Calculated properties

Task: estimate the DD-RSH-CAM result for a Pb_In center in CaInCl3 (space group Cmcm, orthorhombic) (1 in 6) (remark: doubtful).
Answer: computed widest gap near the Fermi level 2.340 eV

Task: estimate the r²SCAN result for Pb2CdS2Se (space group I4/mmm, tetragonal).
Answer: computed widest gap near the Fermi level 0.336 eV and computed gap between filled and empty levels 0.336 eV